Q: What does DFT (PBEsol) give for cubic NbW2Ta (F-43m, No. 216)?
A: The energy of formation is -0.08 eV/atom.

Task: estimate the N12 result for orthorhombic Al5PAsSb3 (Imm2, No. 44) (remark: doubtful: it includes the strain energy of another functional's geometry).
Answer: energy of formation -0.12 eV/atom

Task: estimate the HSE06 hybrid DFT result for orthorhombic InCu2Sr2 (Immm, No. 71).
Answer: energy of formation -0.22 eV/atom

Task: estimate the HSE06 hybrid DFT result for rhombohedral InK2CsCl6 (R3, No. 146).
Answer: energy of formation -1.78 eV/atom

Q: What does PET-MAD-S 1.6 (machine-learned potential) give for orthorhombic WSnCu6Se4S4 (Imm2, No. 44)?
A: The energy of formation is -0.44 eV/atom.

Task: estimate the SevenNet-0 (machine-learned potential) result for YTiB4 (Immm).
Answer: energy of formation -0.74 eV/atom

Task: estimate the DFT (PBEsol) result for rhombohedral CoLuF6 (R-3, No. 148).
Answer: energy of formation -2.83 eV/atom

Q: What does PET-OMat-S (machine-learned potential) give for orthorhombic NbTaZr2Ge2 (Immm, No. 71)?
A: The energy of formation is -0.67 eV/atom.

Q: What does HSE06 hybrid DFT give for tetragonal Hf2Ge (I4/mcm, No. 140)?
A: The energy of formation is -0.74 eV/atom.

Task: estimate the r2SCAN meta-GGA result for MgZn5SSe5 (Cm).
Answer: energy of formation -0.82 eV/atom

Task: estimate the r2SCAN meta-GGA result for YHfN2 (R-3m).
Answer: energy of formation -1.99 eV/atom

Task: estimate the rSCAN result for tetragonal RhZrHf2 (P4/mmm, No. 123).
Answer: energy of formation -0.47 eV/atom